Computed values

According to ωB97X-D3(BJ), gaseous MgCp(NHtBu)⁺ (doublet, cation of: (tert-butylamido)(cyclopentadienyl)magnesium) has a Mg(center)–C(ligand) distance of 2.251 angstrom, a Mg–N distance of 2.053 angstrom and a cyclopentadienyl–magnesium–nitrogen angle of 172 deg.
According to ωB97X-D3(BJ), gaseous Mg(iPr)2 (name: diisopropylmagnesium) has a Mg(center)–C(ligand) distance of 2.106 angstrom and a C–Mg–C angle of 178 deg.